Simulation summary

gaseous SiF3(hmds), name: (bis(trimethylsilyl)amino)trifluorosilane by ωB97X-D3(BJ) => Si–F interatomic distance (central atom to ligand) 1.586 angstrom, Si–N interatomic distance (central atom to ligand) 1.674 angstrom, smallest F-Si-F angle (at the central atom) 105 degrees, largest F-Si-F angle (at the central atom) 106 degrees, smallest F-Si-N angle (at the central atom) 111 degrees, largest F-Si-N angle (at the central atom) 114 degrees
TS for the homogeneous vapor-phase exchange of ligands that converts SiHF<sub>3</sub> and AlH<sub>3</sub> into SiH<sub>2</sub>F<sub>2</sub> and AlH<sub>2</sub>F, singlet reaction channel by ωB97X-D3(BJ) => length of the Si-F bond being cleaved 1.81 angstrom, order of the breaking silicon-fluorine bond from Mayer analysis 0.61, length of the Al-H bond being cleaved 1.70 angstrom, order of the breaking aluminum-hydrogen bond from Mayer analysis 0.48, length of the forming Si–H bond 1.68 angstrom, Mayer bond order between the bond-forming Si and H atoms 0.49
second transition state in the aqueous cleavage of the Si-F bond of Si(OH)3-F by acid hydrolysis with H3O⁺, 2 further explicit waters, etchant at 1 mol/L, associative path; at this point: Si-F breaks and 2 H transfers by B3LYP-D4/C-PCM => Si–F distance to the leaving group 2.219 angstrom, magnitude of the imaginary vibrational frequency 213 cm-1